Relaxed structures from a DFT study of Cu on Zn's site at the Se core of the 30° Shockley partial in ZnSe (F-43m)

They can include metastable forms and reference structures, such as a clean host or a free molecule. Learned potentials proposed many of the starting structures, and made any amorphous part.

The defect in the dipole's cell (CuSe288Zn287, charge +3), relaxed in r2SCAN:
576
Lattice="21.4935 -19.6491 0.9503 20.2659 19.6491 -1.1305 0 0 16.0278" pbc="T T T"
Zn 27.232 10.234 -0.516
Se 27.23 12.672 -0.469
Se 15.691 6.125 -0.394
Se 22.654 6.128 -0.355
Zn 18.01 6.939 -0.354
Zn 24.95 6.963 -0.413
Se 17.988 9.392 -0.382
Se 24.931 9.406 -0.427
Zn 13.338 10.197 -0.448
Zn 20.302 10.211 -0.375
Se 13.361 12.666 -0.44
Zn 15.692 13.47 -0.363
Zn 22.625 13.492 -0.374
Zn 22.712 3.682 -0.278
Se 20.314 12.667 -0.348
Se 22.67 15.95 -0.29
Zn 18.081 16.766 -0.258
Se 25.233 -0.421 -0.085
Zn 27.483 0.463 -0.106
Zn 25.421 -2.877 0.107
Se 30.206 -3.62 0.222
Se 13.903 -6.955 0.318
Zn 30.187 -6.119 0.313
Zn 11.533 -2.893 0.263
Zn 9.282 -6.2 0.538
Se 9.277 -3.767 0.607
Zn 32.56 -2.909 0.572
Se 37.242 -3.714 0.665
Zn 4.711 -2.861 0.791
Se 39.711 -0.421 0.823
Se 32.779 -0.416 0.862
Zn 37.425 0.421 0.864
Se 4.87 -0.403 0.977
Zn 2.571 0.442 1.014
Zn 9.41 0.357 0.956
Se 37.592 2.87 1.062
Zn 5.113 3.708 1.212
Zn 33.086 3.787 1.205
Se 33.07 6.203 1.272
Zn 30.744 0.665 1.401
Se 9.814 2.786 1.351
Zn 7.515 6.932 1.391
Se 30.756 3.03 1.452
Se 12.167 6.065 1.511
Zn 28.408 7.015 1.46
Se 28.404 9.443 1.474
Zn 26.079 13.487 1.548
Zn 12.174 3.584 1.55
Se 26.125 6.154 1.586
Zn 14.49 6.906 1.597
Zn 21.488 6.946 1.648
Se 14.496 9.373 1.563
Se 21.463 9.396 1.625
Zn 16.818 10.193 1.619
Zn 23.77 10.22 1.584
Se 16.842 12.655 1.641
Se 23.772 12.669 1.618
Se 16.942 2.856 1.703
Se 23.886 2.856 1.733
Zn 19.251 3.676 1.732
Zn 26.154 3.718 1.656
Se 19.181 6.125 1.655
Zn 19.162 13.479 1.661
Se 19.217 15.939 1.738
Zn 21.532 16.778 1.724
Se 14.84 -0.428 1.907
Se 21.759 -0.416 1.907
Se 28.702 -0.407 1.922
Zn 17.132 0.413 1.885
Zn 24.047 0.414 1.899
Se 24.267 -16.758 2.119
Zn 19.645 -15.935 2.139
Se 19.612 -3.677 2.072
Se 26.633 -3.668 2.133
Zn 14.967 -2.881 2.121
Zn 21.919 -2.866 2.065
Se 19.703 -13.485 2.211
Se 26.665 -13.488 2.228
Zn 22.022 -12.661 2.19
Se 22.04 -10.206 2.207
Zn 17.413 -9.39 2.246
Zn 24.36 -9.395 2.219
Se 17.376 -6.942 2.22
Se 24.35 -6.935 2.18
Zn 19.686 -6.129 2.167
Zn 26.672 -6.14 2.224
Zn 28.959 -2.891 2.181
Zn 15.123 -12.643 2.293
Se 15.101 -10.206 2.323
Se 29.021 -10.243 2.305
Se 31.358 -6.944 2.335
Zn 12.741 -6.151 2.329
Se 12.686 -3.712 2.267
Zn 31.342 -9.426 2.384
Zn 10.455 -9.414 2.482
Se 10.442 -6.981 2.528
Zn 33.694 -6.17 2.508
Se 33.743 -3.692 2.578
Zn 8.151 -2.926 2.626
Zn 36.097 -2.896 2.673
Se 5.837 -3.714 2.767
Zn 40.866 0.43 2.839
Se 8.311 -0.525 2.872
Se 36.255 -0.429 2.857
Zn 34.004 0.462 2.888
Se 1.398 -0.41 2.986
Zn 6.046 0.428 3.007
Zn 36.483 3.722 3.079
Se 6.29 2.863 3.213
Se 34.161 2.889 3.188
Zn 31.91 7.008 3.291
Zn 8.675 3.561 3.378
Se 8.679 6.057 3.394
Se 29.588 6.227 3.449
Zn 29.553 3.818 3.47
Zn 10.994 6.912 3.494
Se 11.008 9.387 3.451
Zn 27.232 10.233 3.49
Se 27.226 12.67 3.536
Se 13.409 2.828 3.593
Se 15.683 6.113 3.61
Zn 24.952 6.965 3.594
Se 17.987 9.387 3.624
Se 24.931 9.407 3.58
Zn 13.334 10.197 3.557
Zn 20.301 10.209 3.63
Se 13.361 12.667 3.566
Zn 15.691 13.472 3.644
Zn 22.627 13.491 3.631
Se 20.427 2.857 3.747
Se 27.328 2.887 3.664
Zn 15.733 3.658 3.679
Zn 22.72 3.686 3.73
Se 22.657 6.131 3.653
Zn 18.002 6.932 3.65
Se 20.315 12.665 3.658
Se 22.674 15.948 3.711
Zn 18.083 16.769 3.752
Se 11.329 -0.538 3.886
Se 18.299 -0.414 3.9
Se 25.23 -0.421 3.922
Zn 13.599 0.391 3.86
Zn 20.595 0.412 3.898
Zn 27.48 0.463 3.9
Se 20.781 -16.768 4.134
Zn 23.103 -15.93 4.12
Se 16.143 -3.679 4.13
Se 23.105 -3.675 4.085
Zn 18.442 -2.863 4.066
Zn 25.419 -2.878 4.115
Se 23.175 -13.478 4.19
Zn 18.564 -12.656 4.224
Zn 25.498 -12.659 4.22
Se 18.563 -10.205 4.249
Se 25.529 -10.201 4.228
Zn 20.88 -9.393 4.212
Se 20.853 -6.937 4.177
Se 27.864 -6.928 4.242
Zn 16.209 -6.13 4.223
Zn 23.169 -6.133 4.176
Se 30.207 -3.618 4.228
Se 16.248 -13.483 4.287
Zn 13.94 -9.401 4.336
Zn 27.857 -9.401 4.289
Se 13.91 -6.961 4.322
Zn 30.189 -6.117 4.319
Zn 11.525 -2.909 4.304
Se 11.628 -10.213 4.464
Zn 9.272 -6.192 4.549
Se 9.253 -3.762 4.628
Zn 32.56 -2.908 4.579
Se 37.244 -3.712 4.673
Zn 4.716 -2.869 4.79
Se 39.722 -0.419 4.84
Se 32.777 -0.415 4.869
Zn 37.434 0.421 4.876
Se 4.837 -0.408 4.954
Zn 2.552 0.446 4.988
Se 37.595 2.87 5.07
Zn 5.101 3.715 5.193
Zn 33.086 3.791 5.211
Se 33.068 6.208 5.279
Zn 30.742 0.667 5.406
Se 9.902 2.794 5.435
Zn 7.507 6.947 5.358
Se 30.756 3.032 5.458
Se 12.187 6.119 5.517
Zn 28.408 7.014 5.467
Se 28.403 9.442 5.481
Zn 12.206 3.661 5.558
Se 26.126 6.154 5.594
Zn 14.511 6.931 5.6
Se 14.505 9.392 5.569
Se 21.464 9.398 5.632
Zn 16.827 10.204 5.624
Zn 23.77 10.223 5.59
Se 16.849 12.665 5.647
Se 23.776 12.673 5.625
Zn 26.083 13.492 5.552
Se 16.936 2.859 5.702
Se 23.888 2.857 5.742
Zn 19.247 3.677 5.734
Zn 26.156 3.719 5.664
Se 19.179 6.126 5.661
Zn 21.487 6.948 5.654
Zn 19.169 13.486 5.667
Se 19.229 15.946 5.745
Zn 21.548 16.784 5.728
Zn 10.289 0.353 5.827
Se 14.812 -0.414 5.893
Se 21.76 -0.415 5.92
Se 28.701 -0.406 5.928
Zn 17.113 0.416 5.869
Zn 24.049 0.414 5.909
Se 24.259 -16.756 6.118
Zn 19.649 -15.937 6.149
Se 19.608 -3.672 6.086
Se 26.634 -3.669 6.14
Zn 14.974 -2.859 6.122
Zn 21.918 -2.865 6.075
Se 19.707 -13.486 6.219
Se 26.661 -13.482 6.221
Zn 22.026 -12.663 6.201
Se 22.043 -10.208 6.214
Zn 24.362 -9.396 6.229
Se 17.369 -6.926 6.234
Se 24.352 -6.936 6.187
Zn 19.684 -6.125 6.177
Zn 26.674 -6.141 6.234
Zn 28.96 -2.891 6.188
Zn 15.121 -12.637 6.301
Se 15.098 -10.198 6.336
Se 29.02 -10.233 6.3
Zn 17.408 -9.379 6.256
Se 31.358 -6.941 6.343
Zn 12.75 -6.175 6.336
Se 12.708 -3.738 6.274
Zn 31.342 -9.422 6.389
Zn 10.458 -9.429 6.482
Se 10.45 -6.998 6.519
Zn 33.695 -6.169 6.515
Se 33.743 -3.692 6.585
Zn 8.143 -2.881 6.656
Zn 36.096 -2.896 6.679
Se 5.841 -3.706 6.771
Se 8.205 -0.439 6.87
Se 36.251 -0.429 6.862
Zn 40.895 0.425 6.854
Zn 5.987 0.502 6.928
Zn 34.002 0.464 6.894
Se 1.44 -0.405 7.004
Zn 36.482 3.721 7.085
Se 6.28 2.917 7.2
Se 34.159 2.89 7.193
Zn 8.658 3.69 7.343
Zn 31.911 7.012 7.3
Se 8.668 6.141 7.383
Zn 29.554 3.819 7.477
Se 29.59 6.229 7.456
Zn 11.004 6.931 7.502
Se 11.012 9.402 7.461
Zn 27.233 10.237 7.497
Se 27.234 12.677 7.54
Se 13.449 2.869 7.59
Se 15.693 6.134 7.619
Zn 24.952 6.967 7.601
Se 17.991 9.397 7.631
Se 24.933 9.41 7.587
Zn 13.339 10.202 7.565
Zn 20.306 10.216 7.638
Se 13.363 12.671 7.574
Zn 22.632 13.497 7.637
Se 27.33 2.888 7.672
Zn 15.767 3.687 7.691
Zn 22.717 3.686 7.737
Se 22.657 6.131 7.659
Zn 18.012 6.944 7.659
Se 20.321 12.672 7.665
Zn 15.694 13.473 7.651
Se 22.685 15.956 7.721
Se 20.422 2.858 7.753
Zn 18.083 16.767 7.755
Se 11.502 -0.469 7.902
Se 18.276 -0.407 7.901
Se 25.233 -0.421 7.929
Zn 20.581 0.414 7.905
Zn 13.72 0.458 7.91
Zn 27.483 0.463 7.908
Se 20.79 -16.77 8.143
Zn 23.113 -15.937 8.13
Se 23.108 -3.676 8.09
Zn 18.434 -2.856 8.079
Zn 25.422 -2.877 8.121
Se 23.182 -13.484 8.201
Zn 18.563 -12.657 8.228
Zn 25.507 -12.668 8.228
Se 25.532 -10.209 8.237
Zn 20.881 -9.393 8.216
Se 20.856 -6.939 8.181
Zn 16.201 -6.112 8.239
Zn 23.171 -6.133 8.181
Se 16.121 -3.65 8.156
Se 30.207 -3.619 8.236
Se 16.248 -13.484 8.292
Se 18.564 -10.206 8.251
Zn 27.862 -9.415 8.301
Se 13.903 -6.947 8.348
Se 27.866 -6.938 8.251
Zn 30.188 -6.119 8.327
Zn 11.557 -2.886 8.266
Zn 13.939 -9.392 8.351
Se 11.627 -10.208 8.475
Zn 9.291 -6.214 8.535
Se 9.3 -3.78 8.588
Zn 32.56 -2.909 8.586
Se 37.244 -3.712 8.679
Zn 4.732 -2.881 8.798
Se 39.717 -0.42 8.837
Se 32.778 -0.415 8.876
Zn 9.449 0.379 8.874
Zn 37.43 0.422 8.878
Se 4.942 -0.405 8.981
Zn 2.606 0.43 9.018
Se 37.595 2.87 9.076
Zn 5.113 3.718 9.201
Zn 33.086 3.79 9.218
Se 9.806 2.792 9.346
Se 33.069 6.207 9.286
Zn 30.744 0.667 9.415
Zn 7.518 6.93 9.399
Se 30.756 3.032 9.465
Zn 12.164 3.597 9.524
Se 12.163 6.074 9.521
Zn 28.409 7.015 9.472
Se 28.405 9.444 9.487
Se 26.126 6.154 9.6
Zn 14.489 6.909 9.608
Se 14.496 9.375 9.577
Se 21.466 9.4 9.639
Zn 16.819 10.194 9.632
Zn 23.773 10.226 9.597
Se 23.781 12.678 9.631
Zn 26.09 13.492 9.559
Se 16.942 2.86 9.715
Se 23.887 2.857 9.748
Zn 19.252 3.679 9.746
Zn 26.155 3.718 9.67
Se 19.182 6.128 9.668
Zn 21.49 6.95 9.661
Se 16.844 12.656 9.654
Zn 19.164 13.48 9.674
Zn 21.538 16.777 9.734
Se 19.222 15.94 9.751
Se 21.758 -0.415 9.922
Se 28.703 -0.406 9.936
Zn 17.125 0.413 9.899
Zn 24.047 0.414 9.913
Se 14.815 -0.383 9.961
Se 24.277 -16.765 10.132
Se 19.613 -3.675 10.085
Se 26.635 -3.668 10.146
Zn 21.921 -2.865 10.079
Zn 19.648 -15.937 10.152
Se 19.705 -13.487 10.223
Se 26.667 -13.485 10.242
Zn 22.024 -12.662 10.203
Se 22.042 -10.208 10.219
Zn 24.361 -9.396 10.232
Se 17.375 -6.935 10.23
Se 24.352 -6.936 10.193
Zn 19.688 -6.128 10.181
Zn 26.673 -6.14 10.238
Zn 28.96 -2.891 10.195
Zn 14.958 -2.848 10.173
Zn 15.122 -12.641 10.308
Se 15.1 -10.202 10.341
Se 29.022 -10.245 10.321
Zn 17.412 -9.386 10.259
Se 12.671 -3.681 10.306
Zn 31.341 -9.423 10.402
Se 31.358 -6.942 10.352
Zn 12.738 -6.132 10.355
Zn 10.459 -9.417 10.493
Se 10.443 -6.982 10.538
Zn 33.695 -6.17 10.523
Se 33.743 -3.692 10.592
Zn 8.218 -3.022 10.638
Zn 36.097 -2.895 10.686
Se 5.872 -3.695 10.776
Zn 40.879 0.428 10.848
Se 8.641 -0.591 10.939
Se 36.254 -0.429 10.869
Zn 34.004 0.463 10.901
Se 1.418 -0.41 10.992
Zn 5.792 0.55 11.048
Zn 36.483 3.72 11.092
Se 6.306 2.885 11.225
Se 34.16 2.89 11.2
Zn 31.91 7.01 11.306
Zn 8.717 3.56 11.395
Se 8.679 6.051 11.409
Zn 29.553 3.818 11.484
Se 29.588 6.228 11.463
Zn 10.997 6.906 11.51
Se 11.008 9.38 11.468
Zn 27.224 10.217 11.504
Se 13.385 2.808 11.567
Se 15.679 6.107 11.622
Zn 24.949 6.959 11.608
Se 17.984 9.383 11.637
Se 24.923 9.4 11.594
Zn 13.333 10.194 11.571
Zn 20.299 10.206 11.644
Se 13.36 12.664 11.58
Se 27.209 12.652 11.552
Zn 22.625 13.485 11.645
Se 27.329 2.888 11.679
Zn 15.716 3.654 11.685
Zn 22.717 3.683 11.745
Se 22.654 6.128 11.667
Zn 18.001 6.927 11.664
Se 20.314 12.663 11.672
Zn 15.691 13.47 11.657
Se 22.672 15.943 11.723
Se 10.917 -0.54 11.8
Se 20.424 2.854 11.761
Zn 18.083 16.767 11.763
Se 18.293 -0.414 11.916
Se 25.231 -0.422 11.935
Zn 20.59 0.41 11.914
Zn 27.481 0.463 11.914
Cu 14.014 0.59 11.963
Se 20.786 -16.77 12.147
Zn 23.109 -15.935 12.134
Se 16.146 -3.683 12.146
Se 23.108 -3.677 12.096
Zn 18.449 -2.86 12.082
Zn 25.421 -2.878 12.128
Se 23.176 -13.483 12.204
Zn 18.565 -12.66 12.235
Zn 25.496 -12.66 12.235
Se 25.529 -10.203 12.243
Zn 20.881 -9.395 12.223
Se 20.856 -6.94 12.187
Zn 16.211 -6.139 12.238
Zn 23.171 -6.135 12.188
Se 30.207 -3.618 12.243
Se 16.248 -13.485 12.299
Se 18.565 -10.209 12.256
Zn 27.857 -9.403 12.304
Se 13.906 -6.953 12.341
Se 27.864 -6.93 12.257
Zn 30.188 -6.117 12.335
Zn 11.426 -2.94 12.308
Zn 13.937 -9.397 12.353
Se 11.626 -10.21 12.481
Zn 9.263 -6.257 12.572
Zn 32.56 -2.909 12.593
Se 9.206 -3.831 12.685
Se 37.243 -3.714 12.686
Zn 4.72 -2.903 12.802
Se 39.723 -0.42 12.845
Se 32.777 -0.415 12.882
Zn 37.433 0.42 12.887
Se 4.837 -0.432 13.003
Zn 2.539 0.438 13.015
Se 37.596 2.868 13.083
Zn 5.1 3.718 13.229
Zn 33.085 3.79 13.225
Se 33.067 6.207 13.293
Zn 30.742 0.666 13.42
Zn 7.509 6.942 13.378
Se 9.902 2.799 13.468
Se 30.755 3.032 13.472
Se 12.193 6.089 13.526
Zn 28.407 7.011 13.482
Se 28.402 9.439 13.495
Zn 12.221 3.623 13.593
Se 26.124 6.152 13.607
Zn 14.512 6.923 13.617
Se 14.502 9.384 13.583
Se 21.458 9.391 13.646
Zn 16.825 10.199 13.638
Zn 23.765 10.215 13.606
Se 23.766 12.665 13.641
Zn 26.074 13.478 13.575
Se 16.923 2.843 13.71
Zn 19.235 3.667 13.747
Zn 26.154 3.716 13.678
Se 19.173 6.118 13.675
Zn 21.482 6.941 13.668
Se 16.846 12.66 13.66
Zn 19.166 13.482 13.681
Zn 21.542 16.779 13.744
Se 23.887 2.855 13.756
Se 19.224 15.942 13.758
Se 14.795 -0.461 13.897
Se 21.762 -0.417 13.932
Se 28.701 -0.406 13.942
Zn 10.209 0.371 13.918
Zn 17.097 0.393 13.896
Zn 24.05 0.413 13.922
Se 24.263 -16.763 14.134
Se 19.614 -3.678 14.095
Zn 14.969 -2.907 14.147
Zn 21.922 -2.867 14.087
Zn 19.649 -15.938 14.16
Se 19.706 -13.488 14.231
Se 26.66 -13.483 14.236
Zn 22.025 -12.664 14.213
Se 22.042 -10.209 14.227
Zn 24.361 -9.397 14.243
Se 17.377 -6.943 14.239
Se 24.351 -6.937 14.202
Zn 19.687 -6.13 14.187
Zn 26.673 -6.142 14.248
Se 26.634 -3.669 14.154
Zn 28.959 -2.891 14.202
Zn 15.121 -12.641 14.314
Se 15.099 -10.203 14.346
Se 29.019 -10.238 14.315
Zn 17.412 -9.391 14.265
Zn 12.736 -6.157 14.349
Se 12.673 -3.709 14.268
Zn 31.342 -9.428 14.406
Se 31.357 -6.946 14.358
Zn 10.459 -9.435 14.506
Zn 33.694 -6.172 14.529
Se 10.447 -7.004 14.552
Se 33.742 -3.694 14.599
Zn 8.11 -2.891 14.706
Zn 36.095 -2.897 14.693
Se 5.818 -3.722 14.798
Se 8.158 -0.457 14.925
Se 36.251 -0.431 14.874
Zn 40.88 0.426 14.864
Zn 34.002 0.462 14.907
Se 1.421 -0.409 15.018
Zn 5.956 0.498 15.008
Zn 36.482 3.719 15.097
Se 6.279 2.914 15.227
Se 34.159 2.888 15.206
Zn 31.91 7.007 15.316
Zn 8.659 3.686 15.392
Se 8.669 6.137 15.403
Zn 29.554 3.817 15.492
Se 29.589 6.226 15.471
Zn 11.009 6.912 15.52
Se 11.014 9.387 15.472
Se 13.453 2.849 15.62
Se 27.329 2.887 15.686
Zn 15.771 3.678 15.705
Se 20.417 2.853 15.764
Se 11.463 -0.463 15.917
Se 18.28 -0.416 15.915
Zn 13.699 0.434 15.934
Zn 20.58 0.408 15.915
Zn 23.11 -15.935 16.147
Se 23.108 -3.676 16.105
Zn 18.437 -2.863 16.087
Se 20.786 -16.77 16.157
Se 23.18 -13.483 16.213
Zn 18.563 -12.66 16.242
Zn 25.506 -12.669 16.247
Zn 20.88 -9.395 16.23
Se 20.855 -6.94 16.195
Zn 16.209 -6.142 16.245
Zn 23.17 -6.134 16.195
Se 16.138 -3.692 16.152
Se 16.247 -13.486 16.304
Se 18.564 -10.21 16.265
Se 25.53 -10.209 16.251
Zn 27.86 -9.416 16.315
Se 27.865 -6.938 16.264
Zn 13.937 -9.397 16.359
Se 11.627 -10.214 16.495
